Computed values

DFT-r2SCAN predicts that an Oᵢ center in alpha-aluminium oxide (#167) (N↑ − N↓ equivalent to 0 μB at q = 0 and 1 μB at q = -1) (remark: one charge is never the lowest (negative U); such values missed their lab check) has a relaxation energy (charge 0, from the geometry of charge -1) of 2.67 eV, a Huang Rhys factor (charge 0, from the geometry of charge -1) of 42, an effective phonon energy (charge 0, along the 0/-1 configuration coordinate) of 59 meV, an effective phonon energy (charge -1, along the 0/-1 configuration coordinate) of 63 meV and an emission width at 0 K (hole capture at charge -1) of 0.76 eV.
DFT-HSE06 predicts that a K_Ga center in wurtzite gallium(III) nitride (N↑ − N↓ equivalent to 1 μB at q = +1 and 2 μB at q = 0) (remark: the spin is unsure; may be a broken-symmetry spin state; such values missed their lab check) has a relaxation energy (charge +1, from the geometry of charge 0) of 0.60 eV, a Huang Rhys factor (charge +1, from the geometry of charge 0) of 16, an effective phonon energy (charge +1, along the +1/0 configuration coordinate) of 31 meV, a relaxation energy (charge 0, from the geometry of charge +1) of 0.57 eV, a Huang Rhys factor (charge 0, from the geometry of charge +1) of 15 and an effective phonon energy (charge 0, along the +1/0 configuration coordinate) of 33 meV.
HISS gives the Au_Si–In_Si complex in diamond cubic elemental silicon (#227) (N↑ − N↓ equivalent to 2 μB at q = 0 and 1 μB at q = -1) (remark: the spin is unsure; such values missed their lab check) a relaxation energy (charge 0, from the geometry of charge -1) of 0.16 eV, a Huang Rhys factor (charge 0, from the geometry of charge -1) of 10, an effective phonon energy (charge 0, along the 0/-1 configuration coordinate) of 15 meV, a relaxation energy (charge -1, from the geometry of charge 0) of 0.16 eV, a Huang Rhys factor (charge -1, from the geometry of charge 0) of 10 and an effective phonon energy (charge -1, along the 0/-1 configuration coordinate) of 15 meV.
DD-r²SCAN predicts that a Zn_Si center in alpha-quartz silicon dioxide (N↑ − N↓ equivalent to 1 μB at q = -1 and 0 μB at q = -2) (remark: such values missed their lab check) has a relaxation energy (charge -1, from the geometry of charge -2) of 1.46 eV, a Huang Rhys factor (charge -1, from the geometry of charge -2) of 42, an effective phonon energy (charge -1, along the -1/-2 configuration coordinate) of 29 meV, a relaxation energy (charge -2, from the geometry of charge -1) of 1.76 eV, a Huang Rhys factor (charge -2, from the geometry of charge -1) of 41 and an effective phonon energy (charge -2, along the -1/-2 configuration coordinate) of 37 meV.
DD-r²SCAN predicts that an Au_Hf center in monoclinic hafnium dioxide (#14) (N↑ − N↓ equivalent to 1 μB at q = -4 and 0 μB at q = -5) (remark: it has rearranged away from the named sites; one charge is never the lowest (negative U); an unsure charge correction; such values missed their lab check) has a relaxation energy (charge -4, from the geometry of charge -5) of 1.21 eV, a Huang Rhys factor (charge -4, from the geometry of charge -5) of 54, an effective phonon energy (charge -4, along the -4/-5 configuration coordinate) of 18 meV, a relaxation energy (charge -5, from the geometry of charge -4) of 1.48 eV, a Huang Rhys factor (charge -5, from the geometry of charge -4) of 59 and an effective phonon energy (charge -5, along the -4/-5 configuration coordinate) of 21 meV.
DFT-HSE06 gives the B_Si–Hᵢ complex in β-trisilicon tetranitride (overall spin moment 0 μB when the defect charge is 0, 1 μB when it is -1, metastable arrangement when it is 0) (remark: a lower electronic state was found; one charge is never the lowest (negative U); from an extrapolated curve; such values missed their lab check) a relaxation energy (charge -1, from the geometry of charge 0) of 2.27 eV.
DFT-HSE06 gives a Cu_Si center in 4H-carborundum (#186) (at the h site of Si, total magnetic moment 2 μ_B for q = -1 and 1 μ_B for q = -2) (remark: such values missed their lab check) a relaxation energy (charge -1, from the geometry of charge -2) of 0.27 eV, a Huang Rhys factor (charge -1, from the geometry of charge -2) of 4.3, an effective phonon energy (charge -1, along the -1/-2 configuration coordinate) of 52 meV, a relaxation energy (charge -2, from the geometry of charge -1) of 0.28 eV, a Huang Rhys factor (charge -2, from the geometry of charge -1) of 4.3 and an effective phonon energy (charge -2, along the -1/-2 configuration coordinate) of 53 meV.
DFT-HSE06 predicts that a V_Si center in hafnon (hafnium orthosilicate) (overall spin moment 1 μB when the defect charge is -3, 0 μB when it is -4, metastable arrangement when it is -4) (remark: one charge is never the lowest (negative U); such values missed their lab check) has a relaxation energy (charge -3, from the geometry of charge -4) of 1.46 eV, a Huang Rhys factor (charge -3, from the geometry of charge -4) of 52, an effective phonon energy (charge -3, along the -3/-4 configuration coordinate) of 24 meV, a relaxation energy (charge -4, from the geometry of charge -3) of 1.70 eV, a Huang Rhys factor (charge -4, from the geometry of charge -3) of 62 and an effective phonon energy (charge -4, along the -3/-4 configuration coordinate) of 24 meV.
DD-r²SCAN gives Ta on Si's site in zinc-blende SiGe (F-43m) (an ordered alloy, net spin 0 μB at charge +1 and 1 μB at charge 0, in a metastable form at charge +1) (remark: such values missed their lab check) a relaxation energy (charge +1, from the geometry of charge 0) of 0.03 eV, a Huang Rhys factor (charge +1, from the geometry of charge 0) of 1.6, an effective phonon energy (charge +1, along the +1/0 configuration coordinate) of 20 meV, a relaxation energy (charge 0, from the geometry of charge +1) of 0.03 eV, a Huang Rhys factor (charge 0, from the geometry of charge +1) of 1.5 and an effective phonon energy (charge 0, along the +1/0 configuration coordinate) of 20 meV.
DFT-HSE06 predicts that an Ag_Ga center in monoclinic gallia (6-fold O-coordinated Ga site, mean distance 2.00 Å, total magnetic moment 2 μB for q = 0 and 1 μB for q = -1) (remark: such values missed their lab check) has a relaxation energy (charge 0, from the geometry of charge -1) of 0.98 eV, a Huang Rhys factor (charge 0, from the geometry of charge -1) of 21, an effective phonon energy (charge 0, along the 0/-1 configuration coordinate) of 40 meV, a relaxation energy (charge -1, from the geometry of charge 0) of 1.03 eV, a Huang Rhys factor (charge -1, from the geometry of charge 0) of 24 and an effective phonon energy (charge -1, along the 0/-1 configuration coordinate) of 36 meV.
HISS predicts that a Si_Zr center in baddeleyite (zirconium oxide) (overall spin moment 1 μB when the defect charge is +1, 0 μB when it is 0, metastable arrangement when it is +1) (remark: such values missed their lab check) has a relaxation energy (charge +1, from the geometry of charge 0) of 1.38 eV, a Huang Rhys factor (charge +1, from the geometry of charge 0) of 33, an effective phonon energy (charge +1, along the +1/0 configuration coordinate) of 38 meV, a relaxation energy (charge 0, from the geometry of charge +1) of 1.61 eV, a Huang Rhys factor (charge 0, from the geometry of charge +1) of 35 and an effective phonon energy (charge 0, along the +1/0 configuration coordinate) of 42 meV.
DFT-HSE06 predicts that Sn on Ga's site next to interstitial H in InGaZnO4 (P2/m) (with its cations ordered, net spin 1 μB at charge +1 and 0 μB at charge 0, in a metastable form at charge 0) (remark: one charge is never the lowest (negative U); the pair isn't bound at some charges; from an extrapolated curve; such values missed their lab check) has a relaxation energy (charge 0, from the geometry of charge +1) of 1.83 eV.
HISS gives a Mg_Hf center in hafnium zirconate (#7) (N↑ − N↓ equivalent to 0 μB at q = 0 and 1 μB at q = -1) (remark: the same atoms are lower as another defect; one charge is never the lowest (negative U); from an extrapolated curve; such values missed their lab check) a relaxation energy (charge 0, from the geometry of charge -1) of 3.83 eV and a relaxation energy (charge -1, from the geometry of charge 0) of 4.91 eV.
DFT-r2SCAN predicts that a Ga_P center in ZB indium(III) phosphide (N↑ − N↓ equivalent to 1 μB at q = -1 and 0 μB at q = -2) (remark: such values missed their lab check) has a relaxation energy (charge -1, from the geometry of charge -2) of 0.20 eV, a Huang Rhys factor (charge -1, from the geometry of charge -2) of 15, an effective phonon energy (charge -1, along the -1/-2 configuration coordinate) of 12 meV, a relaxation energy (charge -2, from the geometry of charge -1) of 0.22 eV, a Huang Rhys factor (charge -2, from the geometry of charge -1) of 16 and an effective phonon energy (charge -2, along the -1/-2 configuration coordinate) of 13 meV.
DFT-HSE06 predicts that a Gd_Si center in GeSi₃ (#115) (ordered alloy, 2g site coordinated by 2 Si and 2 Ge, mean distance 2.38 Å) (remark: a charge may not be stable; unreliable, as a larger cell changes the relaxation energy greatly; this method missed its lab check on levels) has a relaxation energy (electron capture at charge 0) of 0.39 eV and a mean phonon energy (electron capture at charge 0) of 13 meV.